Within HSEsol, Y$_{4}$MnFeZn$_{2}$C$_{2}$ (I4/mmm) (remark: doubtful: the cell and its end members may not have kept one structure) is found to have a formation energy referenced to the P4/mmm phases of Y$_{2}$FeZnC and Y$_{2}$MnZnC of -67.30 meV per atom.